When the reaction SiHCl3(g) → SiHCl2* + Cl* (dissociative adsorption) at the two atoms of one dimer (bare Si and bare Si) on H-passivated Si(001)-2×1, except at the reaction site, with a single Ge atom in the closest non-bonded top-layer site of the same type (2.36 nm² cell) is calculated with r²SCAN+rVV10, the R(Si-Si) in the transition-state geometry, new bond is 3.08 Å, the R(Cl-Si) in the transition-state geometry, new bond is 2.40 Å, the d(Si–Cl) at the TS (bond cleaved) is 2.16 Å and the minimum possible magnitude of the imaginary frequency at the saddle point is 100 cm^-1.

When the reaction SiH2Cl2(g) → SiH2Cl* + Cl* (dissociative adsorption; SiH2Cl goes to the Si rest atom and Cl to the Si adatom) at an adatom and the nearest rest atom (bare Si and bare Si) on clean Si(111)-2×2 with adatoms (1.54 nm² cell) is calculated with r²SCAN+rVV10, the R(Si-Si) in the transition-state geometry, new bond is 2.59 Å, the R(Cl-Si) in the transition-state geometry, new bond is 3.45 Å, the d(Si–Cl) at the TS (bond cleaved) is 2.16 Å and the minimum possible magnitude of the imaginary frequency at the saddle point is 54 cm^-1.

We ran r²SCAN+rVV10 on the reaction Si2H6(g) → Si2H5* + H* (dissociative adsorption) at the two atoms of one dimer (bare Si and bare Si) on clean Si(001)-(2×1) with one As atom in the nearest equivalent top-layer site not bonded to the reaction site (2.36 nm² cell) and found that its R(Si-Si) in the transition-state geometry, new bond is 2.96 Å, its R(H-Si) in the transition-state geometry, new bond is 1.62 Å, its d(Si–H) at the TS (bond cleaved) is 1.69 Å and its minimum possible magnitude of the imaginary frequency at the saddle point is 145 cm^-1.

We ran r²SCAN+rVV10 on the reaction Si2H6(g) → SiH3* + SiH3* (dissociative adsorption) at the two atoms of one dimer (bare Si and bare Si) on H-passivated Si(001)-2×1, except at the reaction site, with a single Sb atom in the closest non-bonded top-layer site of the same type (no H on Sb, 2.36 nm² cell) and found that its Si-Si distance at the transition state (a bond that the reaction forms, shorter of two) is 2.56 Å, its Si-Si distance at the transition state (a bond that the reaction forms, longer of two) is 2.91 Å, its TS bond length of the Si–Si bond that is cleaved is 2.43 Å and its minimum possible magnitude of the imaginary frequency at the saddle point is 215 cm^-1.